First-principles data

At the r2SCAN level, the (0 0 1) surface plane of S-phase MgCuAl2 (thickness t = 3.5 Å) shows a surface energy of 1.6 J/m2.
At the PBEsol level, the (100) surface of CoNiSi [Pnma] (7.4 Å film) shows a surface energy of 2.6 J/m2.
According to PET-OMAD-S (machine-learned potential), the (0 1 0) surface plane of SnS [Pnma] (thickness t = 8.0 Å) has a surface energy of 0.4 J/m2.
According to LDA (VWN), the (110) surface of B2 LuAu [Pm-3m] (7.4 Å film) (remark: doubtful: it includes the strain energy of another functional's geometry) has a surface energy of 1.3 J/m2.
At the PBE level, the (11-20) surface plane of Al2AsBi [P3m1] (thickness t = 4.2 Å) (remark: doubtful: it includes the strain energy of another functional's geometry) shows a surface energy of 0.4 J/m2.
According to LDA, the (11-20) surface plane of Ga2Al3As4Sb [R3m] (thickness t = 8.3 Å) (remark: doubtful: it includes the strain energy of another functional's geometry) has a surface energy of 0.7 J/m2.
At the AM05 level, the (0001) surface plane of ScZn3 [P63/mmc] (thickness t = 8.8 Å) (remark: doubtful: it includes the strain energy of another functional's geometry) shows a surface energy of 1.5 J/m2.
At the revPBE level, the (0001) surface plane of corundum-type Rh2O3 (thickness t = 4.7 Å) (remark: doubtful: it includes the strain energy of another functional's geometry) shows a surface energy of 1.0 J/m2.
According to rigid-ion Morse (force field), the (1 1 0) surface plane of zircon (ZrSiO4) (thickness t = 9.3 Å) has a surface energy of 2.3 J/m2.
According to PET-OMat-S (machine-learned potential), the (1 0 0) surface plane of CoPtNi [P4/nmm] (thickness t = 5.3 Å) has a surface energy of 2.0 J/m2.
According to PET-MAD-S 1.6 (machine-learned potential), the (10-10) surface plane of AuCuSn2 [P-3m1] (thickness t = 3.7 Å) has a surface energy of 0.7 J/m2.
According to PBEsol, the (1 1 0) surface plane of AlN [F-43m] (thickness t = 4.6 Å) has a surface energy of 2.5 J/m2.
According to PBEsol, the (100) surface of NdRh2Si2 [I4/mmm] (4.1 Å film) has a surface energy of 2.0 J/m2.
At the MACE-MPA-0 (machine-learned potential) level, the (010) surface of Pb4SnS5 [Immm] (8.7 Å film) shows a surface energy of 0.3 J/m2.
According to BLYP, the (1 0 0) surface plane of GaAl [Cmmm] (thickness t = 18.2 Å) (remark: doubtful: it includes the strain energy of another functional's geometry) has a surface energy of 0.1 J/m2.
At the PBE level, the (0 1 0) surface plane of In3GaN4 [Cm] (thickness t = 3.5 Å) shows a surface energy of 1.0 J/m2.